First-principles data

HSE06 predicts that Ni on Ti's site in rutile TiO2 (P42/mnm) (charge +1, spin 1/2, about C1 symmetry, nucleus: Ti with 6 O at 1.80 to 2.19 Å, 2.19 Å from the atom with the most spin) (remark: hardly checked against measurements for such a metal; this charge is never the stable one; the ground state is unsure) has an isotropic ⁴⁷Ti hyperfine coupling a of 2.51 MHz and an axial ⁴⁷Ti hyperfine coupling b (A∥ = a + 2b) of 0.15 MHz.

DD-PBE0 on HSE06 geometries gives a rhenium atom occupying a titanium lattice site (Re_Ti) in antiferrodistortive TiSrO3 (charge 0, spin 3/2, about C4h symmetry, nucleus: Ti with 6 O at 1.93 to 1.96 Å, 3.92 Å from the atom with the most spin, mean of 6 alike) (remark: hardly checked against measurements for such a metal; much of the isotropic part may be the PAW potential's error; some of the distortion may be the host's own; the orbital term is left out, and may be large) an isotropic ⁴⁷Ti hyperfine coupling a of 1.26 MHz.